Simulation summary

[r2SCAN+rVV10] NpSbBr6 [C2]: Bader volume averaged over Np sites = 22.0 Å^3, Bader volume averaged over Sb sites = 20.2 Å^3, Bader volume averaged over Br sites = 39.5 Å^3
[r2SCAN+U] K2NpO2Br4 [C2/m]: Bader volume averaged over K sites = 23.1 Å^3, Bader volume averaged over Np sites = 16.7 Å^3, Bader volume averaged over O sites = 19.4 Å^3, Bader volume averaged over Br sites = 40.7 Å^3
[r2SCAN meta-GGA] Sr2PN3 [Cmce]: Bader volume averaged over Sr sites = 16.8 Å^3, Bader volume averaged over P sites = 3.9 Å^3, Bader volume averaged over N sites = 16.4 Å^3
[r2SCAN meta-GGA] WNi4P16 [C2/c]: Bader volume averaged over W sites = 13.5 Å^3, Bader volume averaged over Ni sites = 10.6 Å^3, Bader volume averaged over P sites = 15.5 Å^3
[r2SCAN meta-GGA] Hf2Rh2Sn [P4/mbm]: Bader volume averaged over Hf sites = 13.5 Å^3, Bader volume averaged over Rh sites = 20.8 Å^3, Bader volume averaged over Sn sites = 23.2 Å^3
[r2SCAN+rVV10] AuSbCl6 [P-1]: Bader volume averaged over Au sites = 24.9 Å^3, Bader volume averaged over Sb sites = 12.9 Å^3, Bader volume averaged over Cl sites = 29.2 Å^3
[r2SCAN meta-GGA] LaCo2SnN [Cmcm]: Bader volume averaged over La sites = 20.2 Å^3, Bader volume averaged over Co sites = 14.1 Å^3, Bader volume averaged over Sn sites = 21.9 Å^3, Bader volume averaged over N sites = 12.4 Å^3
[r2SCAN meta-GGA] ScAm3O6 [R-3]: Bader volume averaged over Sc sites = 8.5 Å^3, Bader volume averaged over Am sites = 18.8 Å^3, Bader volume averaged over O sites = 14.8 Å^3
[r2SCAN meta-GGA] Sc2Fe2C3 [C2/m]: Bader volume averaged over Sc sites = 10.2 Å^3, Bader volume averaged over Fe sites = 10.9 Å^3, Bader volume averaged over C sites = 12.9 Å^3
[r2SCAN+rVV10] BaSr2LaSe4 [P2/m]: Bader volume averaged over Ba sites = 26.8 Å^3, Bader volume averaged over Sr sites = 19.8 Å^3, Bader volume averaged over La sites = 24.3 Å^3, Bader volume averaged over Se sites = 39.1 Å^3
[r2SCAN meta-GGA] Nb2GeC MAX phase [P63/mmc]: Bader volume averaged over Nb sites = 13.0 Å^3, Bader volume averaged over Ge sites = 19.8 Å^3, Bader volume averaged over C sites = 11.7 Å^3
[r2SCAN meta-GGA] Zr4AgIn5 [P4/mmm]: Bader volume averaged over Zr sites = 18.4 Å^3, Bader volume averaged over Ag sites = 19.7 Å^3, Bader volume averaged over In sites = 24.3 Å^3
[r2SCAN meta-GGA] Ni3Pt4Cu [Pmma]: Bader volume averaged over Ni sites = 9.9 Å^3, Bader volume averaged over Pt sites = 16.6 Å^3, Bader volume averaged over Cu sites = 9.9 Å^3
[r2SCAN+U] Pb3V4O3F19 [Cc]: Bader volume averaged over Pb sites = 20.1 Å^3, Bader volume averaged over V sites = 6.5 Å^3, Bader volume averaged over O sites = 16.8 Å^3, Bader volume averaged over F sites = 13.8 Å^3
[r2SCAN meta-GGA] HfZrCSe [P-6m2]: Bader volume averaged over Hf sites = 12.7 Å^3, Bader volume averaged over Zr sites = 13.1 Å^3, Bader volume averaged over C sites = 15.1 Å^3, Bader volume averaged over Se sites = 23.7 Å^3
[r2SCAN meta-GGA] Na2Sc(CO3)(PO4) [P21/m]: Bader volume averaged over Na sites = 8.8 Å^3, Bader volume averaged over Sc sites = 8.6 Å^3, Bader volume averaged over C sites = 3.4 Å^3, Bader volume averaged over P sites = 2.8 Å^3, Bader volume averaged over O sites = 17.0 Å^3
[r2SCAN meta-GGA] LaCuGe2 [Cmcm]: Bader volume averaged over La sites = 22.3 Å^3, Bader volume averaged over Cu sites = 14.7 Å^3, Bader volume averaged over Ge sites = 21.8 Å^3
[r2SCAN+U+rVV10] C4H6CoO6 [P21/c]: Bader volume averaged over Co sites = 9.3 Å^3, Bader volume averaged over H sites = 4.2 Å^3, Bader volume averaged over C sites = 6.3 Å^3, Bader volume averaged over O sites = 14.7 Å^3
[r2SCAN meta-GGA] Y2Sc3Cu2 [C2/m]: Bader volume averaged over Y sites = 22.2 Å^3, Bader volume averaged over Sc sites = 18.3 Å^3, Bader volume averaged over Cu sites = 30.8 Å^3
[r2SCAN+rVV10] C10H24Br2GeP2 [C2/c]: Bader volume averaged over Ge sites = 26.6 Å^3, Bader volume averaged over C sites = 10.4 Å^3, Bader volume averaged over P sites = 11.1 Å^3, Bader volume averaged over H sites = 6.5 Å^3, Bader volume averaged over Br sites = 37.9 Å^3
[r2SCAN meta-GGA] Ca4In3Sn [P4/mmm]: Bader volume averaged over Ca sites = 15.5 Å^3, Bader volume averaged over In sites = 40.7 Å^3, Bader volume averaged over Sn sites = 42.3 Å^3
[r2SCAN meta-GGA] Ti2VC2 [C2/m]: Bader volume averaged over Ti sites = 9.5 Å^3, Bader volume averaged over V sites = 13.3 Å^3, Bader volume averaged over C sites = 12.7 Å^3
[r2SCAN+rVV10] Sr2IrSbN [P4/mmm]: Bader volume averaged over Sr sites = 19.0 Å^3, Bader volume averaged over Ir sites = 27.6 Å^3, Bader volume averaged over Sb sites = 41.8 Å^3, Bader volume averaged over N sites = 13.3 Å^3
[r2SCAN meta-GGA] Mg4VRh5 [P4/mmm]: Bader volume averaged over Mg sites = 5.1 Å^3, Bader volume averaged over V sites = 9.5 Å^3, Bader volume averaged over Rh sites = 23.0 Å^3
[r2SCAN meta-GGA] Y2In5Sn [Pbam]: Bader volume averaged over Y sites = 17.3 Å^3, Bader volume averaged over In sites = 26.9 Å^3, Bader volume averaged over Sn sites = 29.9 Å^3
[r2SCAN meta-GGA] Ti3NiBi [P21/m]: Bader volume averaged over Ti sites = 13.1 Å^3, Bader volume averaged over Ni sites = 18.2 Å^3, Bader volume averaged over Bi sites = 32.3 Å^3
[r2SCAN+rVV10] C5H7ClNO4PZn [P21/c]: Bader volume averaged over N sites = 13.4 Å^3, Bader volume averaged over H sites = 4.7 Å^3, Bader volume averaged over Zn sites = 11.0 Å^3, Bader volume averaged over C sites = 10.6 Å^3, Bader volume averaged over P sites = 2.8 Å^3, Bader volume averaged over O sites = 16.7 Å^3
[r2SCAN meta-GGA] Hf5Co6Zn [Immm]: Bader volume averaged over Hf sites = 13.5 Å^3, Bader volume averaged over Co sites = 16.6 Å^3, Bader volume averaged over Zn sites = 14.2 Å^3
[r2SCAN+rVV10] C32H32N2O3 [C2]: Bader volume averaged over C sites = 10.3 Å^3, Bader volume averaged over H sites = 5.9 Å^3, Bader volume averaged over O sites = 16.8 Å^3, Bader volume averaged over N sites = 13.2 Å^3
[r2SCAN meta-GGA] YZr2Ru3 [P4/mmm]: Bader volume averaged over Y sites = 14.2 Å^3, Bader volume averaged over Zr sites = 13.1 Å^3, Bader volume averaged over Ru sites = 22.7 Å^3
[r2SCAN+U] CrV2O7 [Pa-3]: Bader volume averaged over Cr sites = 6.6 Å^3, Bader volume averaged over V sites = 7.8 Å^3, Bader volume averaged over O sites = 17.4 Å^3
[r2SCAN+rVV10] Rb2U2NpS6 [C2/m]: Bader volume averaged over Rb sites = 28.9 Å^3, Bader volume averaged over U sites = 20.8 Å^3, Bader volume averaged over Np sites = 21.1 Å^3, Bader volume averaged over S sites = 33.4 Å^3